Computed values

Calculations on TaWCo6 (space group #25) (-1% biaxial strain parallel to (001)) with HSE06 yield a magnetic moment of 0.79 μB/atom.